Calculated properties

According to DFT (r2SCAN), AuZn3 [Pm-3n] has a colour CIELAB (L*) of 86, a colour CIELAB (a*) of -1, a colour CIELAB (b*) of -3 and a colour CIELAB (C*) of 3.
According to DFT (r2SCAN), TlCrS2 [R3m] has an energy above hull of 10 meV/atom, a cohesive energy of 3.71 eV/atom, a density of 6.42 g/cm³ and a formation energy with spin-orbit coupling of -0.805 eV/atom.